Q: What does rev-vdW-DF2 give for the saddle point for N migration into the Al/Ni-terminated (110) surface of NiAl (the weakest-bound atom of a 5.7 N atoms/nm² adlayer (4 per cell), others kept on the surface, between its most stable site within 2.15 Å below the surface and that 2.15–4.3 Å deep)?
A: The largest displacement of a host atom (in the cell, from all its N atoms together) is 0.52 Å and the strain energy of the host lattice (in the cell, from all its N atoms together) is 2.41 eV.

Task: estimate the rev-vdW-DF2 result for atomic nitrogen incorporated interstitially just below the (111)-oriented Mo surface (adsorbate density 5.8 N nm⁻² (3/cell), lowest-energy subsurface position of the weakest-bound atom for depths down to 2.15 Å, remaining adsorbates on the surface).
Answer: largest displacement of a host atom (in the cell, from all its N atoms together) 0.76 Å and strain energy of the host lattice (in the cell, from all its N atoms together) 2.30 eV

Task: estimate the rev-vdW-DF2 result for an interstitial S atom beneath the NbSi₂(101̄2) surface with Si termination (1.0 S/nm², most stable site at a depth of 2.15–4.3 Å) (remark: metastable, as a structure with a displaced host atom lies over 1 eV lower).
Answer: largest displacement of a host atom 0.83 Å and strain energy of the host lattice 3.97 eV